Simulation summary

SiO2 [C2], +1.2% shear strain between [100] and [010] | non-SCC DFTB (tight binding) | elastic strain energy: 0.036 meV atom⁻¹ | shear stress: 0.071 GPa